| Compound | Symmetry | Theory | Result |
|---|---|---|---|
| CuAuSe2S2 | P2_1/m | r²SCAN | square root of the a-axis mean-square displacement of Se at 298 K 0.110 Å; rms vibrational amplitude of Se in the b direction at 298 K 0.100 Å; rms displacement of Se along c at 298 K 0.099 Å; square root of the a-axis mean-square displacement of S at 298 K 0.122 Å; rms vibrational amplitude of S in the b direction at 298 K 0.095 Å; rms displacement of S along c at 298 K 0.090 Å |
| rutile GeO2 | P42/mnm | r²SCAN | rms displacement of Ge along c at 298 K 0.043 Å; rms displacement of Ge perpendicular to c at 298 K 0.052 Å; rms displacement of O along c at 298 K 0.054 Å; rms displacement of O perpendicular to c at 298 K 0.065 Å |
| Ba3InSe4Br | I4/mcm | r2SCAN+rVV10 | rms displacement of Br along c at 298 K 0.224 Å; rms displacement of Br perpendicular to c at 298 K 0.106 Å |
| monoclinic KClO3 | - | r²SCAN | square root of the a-axis mean-square displacement of O at 298 K 0.171 Å; rms vibrational amplitude of O in the b direction at 298 K 0.180 Å; rms displacement of O along c at 298 K 0.209 Å |
| FeTi2O5 | C2/c | r2SCAN+U | square root of the a-axis mean-square displacement of O at 298 K 0.080 Å; rms vibrational amplitude of O in the b direction at 298 K 0.075 Å; rms displacement of O along c at 298 K 0.078 Å |
| HfTi5N5 | C2/m | r²SCAN | square root of the a-axis mean-square displacement of Hf at 298 K 0.047 Å; rms vibrational amplitude of Hf in the b direction at 298 K 0.047 Å; rms displacement of Hf along c at 298 K 0.049 Å; square root of the a-axis mean-square displacement of Ti at 298 K 0.057 Å; rms vibrational amplitude of Ti in the b direction at 298 K 0.060 Å; rms displacement of Ti along c at 298 K 0.056 Å |
| mullite-type LaMn2O5 | - | r2SCAN+U | square root of the a-axis mean-square displacement of O at 298 K 0.082 Å; rms vibrational amplitude of O in the b direction at 298 K 0.072 Å; rms displacement of O along c at 298 K 0.068 Å |
| Ca2TiO4 | Fddd | r²SCAN | square root of the a-axis mean-square displacement of Ca at 298 K 0.087 Å; rms vibrational amplitude of Ca in the b direction at 298 K 0.090 Å; rms displacement of Ca along c at 298 K 0.082 Å; square root of the a-axis mean-square displacement of Ti at 298 K 0.073 Å; rms vibrational amplitude of Ti in the b direction at 298 K 0.074 Å; rms displacement of Ti along c at 298 K 0.074 Å |
| Li3BN2 | P2_1/c | r²SCAN | square root of the a-axis mean-square displacement of Li at 298 K 0.118 Å; rms vibrational amplitude of Li in the b direction at 298 K 0.126 Å; rms displacement of Li along c at 298 K 0.116 Å; square root of the a-axis mean-square displacement of B at 298 K 0.081 Å; rms vibrational amplitude of B in the b direction at 298 K 0.090 Å; rms displacement of B along c at 298 K 0.088 Å |
| Ca3Cr2O7 | Cmc2_1 | r2SCAN+U | square root of the a-axis mean-square displacement of Ca at 298 K 0.073 Å; rms vibrational amplitude of Ca in the b direction at 298 K 0.090 Å; rms displacement of Ca along c at 298 K 0.092 Å; square root of the a-axis mean-square displacement of Cr at 298 K 0.067 Å; rms vibrational amplitude of Cr in the b direction at 298 K 0.055 Å; rms displacement of Cr along c at 298 K 0.055 Å |
| Ag3SbS4 | I-42m | r²SCAN | rms displacement of Ag along c at 298 K 0.209 Å; rms displacement of Ag perpendicular to c at 298 K 0.226 Å; rms displacement of Sb along c at 298 K 0.115 Å; rms displacement of Sb perpendicular to c at 298 K 0.114 Å; rms displacement of S along c at 298 K 0.158 Å; rms displacement of S perpendicular to c at 298 K 0.156 Å |
| BiB2O4(OH) | P31 | r²SCAN | rms displacement of Bi along c at 298 K 0.096 Å; rms displacement of Bi perpendicular to c at 298 K 0.089 Å; rms displacement of H along c at 298 K 0.154 Å; rms displacement of H perpendicular to c at 298 K 0.149 Å; rms displacement of B along c at 298 K 0.079 Å; rms displacement of B perpendicular to c at 298 K 0.075 Å |
| CsCuO2 | Cmcm | r²SCAN | square root of the a-axis mean-square displacement of Cs at 298 K 0.152 Å; rms vibrational amplitude of Cs in the b direction at 298 K 0.141 Å; rms displacement of Cs along c at 298 K 0.161 Å; square root of the a-axis mean-square displacement of Cu at 298 K 0.143 Å; rms vibrational amplitude of Cu in the b direction at 298 K 0.120 Å; rms displacement of Cu along c at 298 K 0.084 Å |
| TaPd | P4/nmm | r²SCAN | rms displacement of Ta along c at 298 K 0.061 Å; rms displacement of Ta perpendicular to c at 298 K 0.059 Å; rms displacement of Pd along c at 298 K 0.065 Å; rms displacement of Pd perpendicular to c at 298 K 0.075 Å |
| SrCu2O3 | Cmmm | r²SCAN | square root of the a-axis mean-square displacement of Sr at 298 K 0.075 Å; rms vibrational amplitude of Sr in the b direction at 298 K 0.086 Å; rms displacement of Sr along c at 298 K 0.081 Å; square root of the a-axis mean-square displacement of Cu at 298 K 0.063 Å; rms vibrational amplitude of Cu in the b direction at 298 K 0.062 Å; rms displacement of Cu along c at 298 K 0.105 Å |
| InAlS2 | C2/m | r2SCAN+rVV10 | square root of the a-axis mean-square displacement of In at 298 K 0.136 Å; rms vibrational amplitude of In in the b direction at 298 K 0.123 Å; rms displacement of In along c at 298 K 0.165 Å; square root of the a-axis mean-square displacement of Al at 298 K 0.117 Å; rms vibrational amplitude of Al in the b direction at 298 K 0.087 Å; rms displacement of Al along c at 298 K 0.113 Å |
| Sc4GeTe4 | C2/m | r2SCAN+rVV10 | square root of the a-axis mean-square displacement of Sc at 298 K 0.091 Å; rms vibrational amplitude of Sc in the b direction at 298 K 0.090 Å; rms displacement of Sc along c at 298 K 0.092 Å; square root of the a-axis mean-square displacement of Ge at 298 K 0.081 Å; rms vibrational amplitude of Ge in the b direction at 298 K 0.078 Å; rms displacement of Ge along c at 298 K 0.081 Å |
| Sr2Ca(BO3)2 | C2/m | r²SCAN | square root of the a-axis mean-square displacement of B at 298 K 0.073 Å; rms vibrational amplitude of B in the b direction at 298 K 0.077 Å; rms displacement of B along c at 298 K 0.082 Å; square root of the a-axis mean-square displacement of O at 298 K 0.089 Å; rms vibrational amplitude of O in the b direction at 298 K 0.091 Å; rms displacement of O along c at 298 K 0.111 Å |
| CrV2MoO6 | R3 | r2SCAN+U | rms displacement of O along c at 298 K 0.072 Å; rms displacement of O perpendicular to c at 298 K 0.067 Å |
| CuMg4O5 | C2/m | r²SCAN | square root of the a-axis mean-square displacement of O at 298 K 0.066 Å; rms vibrational amplitude of O in the b direction at 298 K 0.065 Å; rms displacement of O along c at 298 K 0.068 Å |
| modified pyrochlore RbFe2F6 | - | r2SCAN+U | square root of the a-axis mean-square displacement of Rb at 298 K 0.168 Å; rms vibrational amplitude of Rb in the b direction at 298 K 0.179 Å; rms displacement of Rb along c at 298 K 0.144 Å; square root of the a-axis mean-square displacement of Fe at 298 K 0.099 Å; rms vibrational amplitude of Fe in the b direction at 298 K 0.089 Å; rms displacement of Fe along c at 298 K 0.092 Å |
| BaZnMnTe3 | Cmcm | r2SCAN+rVV10 | square root of the a-axis mean-square displacement of Ba at 298 K 0.104 Å; rms vibrational amplitude of Ba in the b direction at 298 K 0.124 Å; rms displacement of Ba along c at 298 K 0.158 Å; square root of the a-axis mean-square displacement of Zn at 298 K 0.117 Å; rms vibrational amplitude of Zn in the b direction at 298 K 0.123 Å; rms displacement of Zn along c at 298 K 0.126 Å |
| Ba2SnSb2 | Cmc2_1 | r2SCAN+rVV10 | square root of the a-axis mean-square displacement of Ba at 298 K 0.124 Å; rms vibrational amplitude of Ba in the b direction at 298 K 0.126 Å; rms displacement of Ba along c at 298 K 0.124 Å; square root of the a-axis mean-square displacement of Sn at 298 K 0.115 Å; rms vibrational amplitude of Sn in the b direction at 298 K 0.124 Å; rms displacement of Sn along c at 298 K 0.126 Å |
| Bi2NiO6 | P4_2/mnm | r2SCAN+U | rms displacement of Bi along c at 298 K 0.054 Å; rms displacement of Bi perpendicular to c at 298 K 0.064 Å; rms displacement of Ni along c at 298 K 0.060 Å; rms displacement of Ni perpendicular to c at 298 K 0.072 Å; rms displacement of O along c at 298 K 0.071 Å; rms displacement of O perpendicular to c at 298 K 0.098 Å |
| Y2O2Te | Fddd | r²SCAN | square root of the a-axis mean-square displacement of Y at 298 K 0.087 Å; rms vibrational amplitude of Y in the b direction at 298 K 0.074 Å; rms displacement of Y along c at 298 K 0.077 Å; square root of the a-axis mean-square displacement of O at 298 K 0.084 Å; rms vibrational amplitude of O in the b direction at 298 K 0.082 Å; rms displacement of O along c at 298 K 0.081 Å |
| hexagonal Gd2O3 | - | r²SCAN | rms displacement of Gd along c at 298 K 0.070 Å; rms displacement of Gd perpendicular to c at 298 K 0.072 Å; rms displacement of O along c at 298 K 0.089 Å; rms displacement of O perpendicular to c at 298 K 0.089 Å |
| ZnGa2GeN4 | I-42m | r²SCAN | rms displacement of N along c at 298 K 0.064 Å; rms displacement of N perpendicular to c at 298 K 0.062 Å |
| Ca2GaRuO6 | P21/c | r²SCAN | square root of the a-axis mean-square displacement of Ca at 298 K 0.080 Å; rms vibrational amplitude of Ca in the b direction at 298 K 0.078 Å; rms displacement of Ca along c at 298 K 0.081 Å; square root of the a-axis mean-square displacement of Ga at 298 K 0.063 Å; rms vibrational amplitude of Ga in the b direction at 298 K 0.062 Å; rms displacement of Ga along c at 298 K 0.063 Å |
| CdZnO2 | P-4m2 | r²SCAN | rms displacement of Cd along c at 298 K 0.109 Å; rms displacement of Cd perpendicular to c at 298 K 0.113 Å; rms displacement of Zn along c at 298 K 0.106 Å; rms displacement of Zn perpendicular to c at 298 K 0.103 Å; rms displacement of O along c at 298 K 0.107 Å; rms displacement of O perpendicular to c at 298 K 0.104 Å |
| EuFe4Al8 | I4/mmm | r²SCAN | rms displacement of Eu along c at 298 K 0.074 Å; rms displacement of Eu perpendicular to c at 298 K 0.068 Å; rms displacement of Fe along c at 298 K 0.064 Å; rms displacement of Fe perpendicular to c at 298 K 0.067 Å; rms displacement of Al along c at 298 K 0.079 Å; rms displacement of Al perpendicular to c at 298 K 0.076 Å |
| Ba3ZnTiWO9 | P6_3mc | r²SCAN | rms displacement of W along c at 298 K 0.061 Å; rms displacement of W perpendicular to c at 298 K 0.068 Å; rms displacement of O along c at 298 K 0.095 Å; rms displacement of O perpendicular to c at 298 K 0.094 Å |
| Na3Fe(PO4)2 | C2/c | r2SCAN+U | square root of the a-axis mean-square displacement of Na at 298 K 0.165 Å; rms vibrational amplitude of Na in the b direction at 298 K 0.105 Å; rms displacement of Na along c at 298 K 0.135 Å; square root of the a-axis mean-square displacement of Fe at 298 K 0.070 Å; rms vibrational amplitude of Fe in the b direction at 298 K 0.075 Å; rms displacement of Fe along c at 298 K 0.081 Å |